First-principles data

Q: What does band alignment (HSE06, as a correction to r2SCAN) give for the (010) face of Gd2ScGaO6 (gadolinium scandium gallium oxide) in P21/c, monoclinic (against: GaN)?
A: The HSE06 CBO vs. GaN is 2.20 eV, the HSE06 valence band offset (hole barrier) from GaN is 0.99 eV and the lower of the electron and hole barriers from GaN (HSE06, most stable facet) is 0.99 eV.

Q: What does band alignment (HSE06, as a correction to r2SCAN) give for the (310) surface of La2O2(SeO4) in C2/c (against: GaN)?
A: The HSE06 CBO vs. GaN is 1.11 eV, the HSE06 valence band offset (hole barrier) from GaN is 1.16 eV and the lower of the electron and hole barriers from GaN (HSE06, most stable facet) is 1.11 eV.